Calculated properties

Compound	Space group	Functional	Band centre from the valence band top (filled shells, Br 4p) [eV]
tetragonal C$_4$H$_8$Br$_4$Si	No. 114	r2SCAN+rVV10	-1.34